rutile titanium dioxide [P42/mnm], point defect Pd_Ti, charge +2, spin 1, about Cs symmetry, nucleus: Pd with 6 O at 1.94 to 1.97 Å, part of the defect, 1.94 Å from the atom with the most spin by HSE (remark: transition-metal guests' couplings missed their lab check; a lower, rearranged state exists; the orbital term is left out, and may be large) → anisotropic hyperfine parameter b for ¹⁰⁵Pd (A∥ = a + 2b) -2.96 MHz
gaseous Cu(NEtMe), name: (ethylmethylamido)copper by binary-encounter-Bethe (BEB) theory on G0W0 levels//ωB97X-D3(BJ) (remark: not checked against measurements) → Maxwell-averaged electron ionisation rate coefficient ⟨σv⟩ at T_e = 2 eV 8.6e-16 m³/s, Maxwell-averaged electron ionisation rate coefficient ⟨σv⟩ at T_e = 3 eV 4.9e-15 m³/s, Maxwell-averaged electron ionisation rate coefficient ⟨σv⟩ at T_e = 5 eV 2.5e-14 m³/s, Maxwell-averaged electron ionisation rate coefficient ⟨σv⟩ at T_e = 10 eV 1.2e-13 m³/s
indium zinc oxide (amorphous, 5 In per 1 Zn), O atom (of a hydroxyl; neighbours In at 2.23 Å (which has 6 O), In at 2.26 Å (5 O), In at 2.28 Å (5 O); H at 0.984 Å; 0.98 Å from the defect) at interstitial H (charge +1; as a hydroxyl; nearest metals In at 2.4 Å, In at 2.6 Å, Zn at 2.8 Å, In at 2.8 Å and In at 2.8 Å), spectrum broadened by 1 eV, photon energies calibrated using the experimental ZnO peak by LAK with a full core hole on r2SCAN geometries (remark: such values missed their lab check; a learned potential made the glass) → oxygen K-edge XAS onset (0.25 Mb cross-section threshold) 533.58 eV, centroid energy of the O K-edge absorption spectrum between 528 and 548 eV 539.23 eV, location of the 1st of 2 maxima in the O K-edge absorption cross-section 536.2 eV, E_peak (O K-edge XAS, 2nd of 2 peaks) 540.5 eV
H2* → 2 H* on Al-terminated RuAl(100) with 22.3 O atoms per nm² preadsorbed, slab cell with a surface area of 1.07 nm² by optB88-vdW//rev-vdW-DF2 (remark: not checked against measurements; the surface itself rearranges; may include a further rebuilding of the surface) → ΔE_r (each adsorbed species calculated separately) 0.16 eV
the reaction Mo((CH3)3CN)2(N(CH3)2)2* → Mo((CH3)3CN)2(CH3NCH2)(N(CH3)2)* + H* on Mo(321) precovered with 16.2 B per nm², 1.67 nm² cell by r2SCAN+rVV10//rev-vdW-DF2 (remark: the same calculation in rev-vdW-DF2 missed its lab check on clean surfaces' barriers; the barrier may be far too high, as the path may not begin at the reactant's lowest pose; only an estimate, as no saddle converged; the clean surface's value is doubtful) → ΔE_TS relative to the clean surface (gas-phase reference for both) 2.15 eV
a regular Hf atom (as a self-trapping site) near the interface of HfO2/nitrided SiO2 on Si(001), 3.3 Å into the amorphous HfO2 from interface 3, the second interface of SiO2 with HfO2, at a site bonded to 5 O, Fermi level at the VBM of Si by HISS (remark: one site in one model; not checked against measurements) → formation energy referenced to the neutral as-built site, charge state 0 0.00 eV
monoclinic HfO2 [P21/c], Ta on Hf's site next to interstitial H, charge +1, spin 1/2, about C1 symmetry, nucleus: Hf with 7 O at 2.04 to 2.24 Å, 3.37 Å from the atom with the most spin by r2SCAN on HSE06 geometries (remark: this charge is never the stable one) → net spin within the atom's Voronoi cell 0.015 electrons
rutile GeO2 [P42/mnm], Y on Ge's site, charge 0, spin 1/2, about Cs symmetry, nucleus: Ge with 6 O at 1.88 to 1.91 Å, 4.28 Å from the atom with the most spin, mean of 2 alike by PBEsol on HSE06 geometries → ⁷³Ge NQCC (eQV_zz/h) 16.1 MHz, net spin within the atom's Voronoi cell -0.001 electrons
amorphous In-Zn oxide (In:Zn = 1:1), Zn atom (bonded to 4 O; 3.75 Å from the defect) at interstitial H (charge -1; as H on metal; nearest metals Zn at 1.7 Å, Zn at 1.8 Å, Zn at 2.8 Å, Zn at 3.1 Å and In at 3.5 Å) by r²SCAN (remark: such values missed their lab check; a learned potential made the glass; usually not the lowest form at this charge) → ⁶⁷Zn quadrupole coupling constant (C_Q) 15.4 MHz, EFG asymmetry parameter η 0.14
gallium zinc oxide (amorphous, 1 Ga per 1 Zn), O atom (bonded to 3 Ga and 1 Zn; 2.93 Å from the defect) at an O vacancy holding one H (charge +1; as H on metal; the missing O was bonded to 2 Ga and 1 Zn; nearest metals Ga at 1.8 Å, Ga at 2.7 Å, Zn at 3.0 Å, Zn at 3.5 Å and Ga at 3.6 Å) by HSE06 on r2SCAN geometries (remark: such values missed their lab check; a learned potential made the glass) → electric quadrupole coupling constant C_Q of the O-17 nucleus 3.37 MHz
Ni (nickel) [Fm-3m], interstitial He at the 1/2⟨110⟩ edge dislocation, Burgers vector b = 1/2⟨110⟩, ξ = ⟨112⟩, glide on (111), linear defect density of 1 per 8.7 Å by RPBE → d_NN(He) at the dislocation core 1.72 angstrom, Loewdin partial charge of the helium atom at the dislocation core 0.08 e, lowest-energy site to core center distance 2.4 angstrom, percentage excess in Voronoi volume at its preferred site in the pristine core 4.3 %
hydroxylated (101) face of α-cristobalite SiO2 with 4.9 OH nm⁻² present as single silanols, band of the bend of OH bonded to Si (mixed with the Si-O stretch of OH bonded to Si; motion of the slab's own bonds; 5 modes per cell) at the reacting site after the step O-MoOCl3* + NH3 → O-MoOCl2(NH2)* + HCl (earlier: MoOCl4 binds at O-H and loses Cl as HCl), 1.6 nm² per periodic cell by r2SCAN+rVV10 (remark: such values missed their lab check in r2SCAN+rVV10; the product may have lower forms) → lower end of the band's harmonic frequency range 953 cm-1, harmonic wavenumber of the highest mode in the band 998 cm-1, harmonic wavenumber ν̃ probed by a surface-normal electric field 992 cm-1, IR frequency in the harmonic approximation, with the E-field along the surface 978 cm-1
rhombohedral LaAlO3 [R-3c], vacancy of La, net spin 3 μB at charge 0 and 2 μB at charge -1 by HSE (remark: the spin is unsure; the carrier changes its orbital on the way; from an extrapolated curve; such barriers missed their lab check, and real ones can be far lower) → classical thermal barrier for hole capture from the 1D configuration-coordinate model, starting charge state -1 0.06 eV, Marcus hole-capture barrier, q = -1 0.07 eV
CdS (cadmium sulphide) [F-43m], under [100] uniaxial tensile stress by r²SCAN (remark: not checked against measurements; in r2SCAN an instability sets in before the peak) → critical engineering strain ε_c at peak tensile stress 52.5 %
the aqueous cleavage of the Hf-O bond of Hf(OH)3-OAl(OH)2(H2O) (a cluster model of doped or mixed HfO2) by H2O2 (keeping its O-O bond), 3 further explicit waters, etchant at 1 mol/L, a path on which the metal first binds the new group by ωB97M-V/SMD//B3LYP-D4 (remark: this method missed its lab check; includes the metal's uptake of water; the metal may hold too few waters; forms with a further bridge, which can be much lower, were left out) → electronic energy of TS1 (Hf–O bond formation) relative to the isolated reactants -132.1 kJ/mol, E(TS3) − E(separated reactants) for the step with 3 H transfers -121.3 kJ/mol
Au (gold) [Fm-3m], vacancy-mediated migration of Rh, occupying the Au lattice site, associated with a missing Au atom by r²SCAN (remark: this method missed its lab check on differences between solutes) → E_a for diffusion, equilibrium c_v 1.77 eV, activation energy of diffusion at a fixed vacancy concentration 1.34 eV